First-principles data

r2SCAN gives Ta₂SrO₆ (No. 74) a density of 6.33 g cm⁻³ and an atomisation energy per atom of 7.00 eV per atom.

PBEsol predicts that CuSi (No. 71) has a density of 5.56 g cm⁻³, an energy above the convex hull of competing phases of 78 meV per atom and an electronic density of states at the Fermi level N(EF) of 0.25 per eV per atom.

r2SCANh gives Ga₅CuO₈ (No. 216) a density of 6.29 g cm⁻³ and an energy above the convex hull of competing phases of 83 meV per atom.

r2SCAN predicts that Al2SbAs (I-42d) has a density of 4.01 g cm⁻³, an energy above the convex hull of competing phases of 20 meV per atom and an atomisation energy per atom of 3.58 eV per atom.

r2SCAN predicts that BeCu₄Dy (No. 187) has a density of 8.47 g cm⁻³, an energy above the convex hull of competing phases of 38 meV per atom and an electronic density of states at the Fermi level N(EF) of 0.57 per eV per atom.

r2SCAN predicts that Tc₂VZr (No. 225) has a density of 9.06 g cm⁻³, an energy above the convex hull of competing phases of 91 meV per atom, an atomisation energy per atom of 6.05 eV per atom and an electronic density of states at the Fermi level N(EF) of 0.76 per eV per atom.

r2SCAN predicts that CdMg₃Gd₂ (No. 194) has a density of 5.41 g cm⁻³, an energy above the convex hull of competing phases of 2 meV per atom, an atomisation energy per atom of 2.57 eV per atom and an electronic density of states at the Fermi level N(EF) of 0.94 per eV per atom.

r2SCAN+U gives In2V2O7 (Pnma) a density of 6.15 g cm⁻³.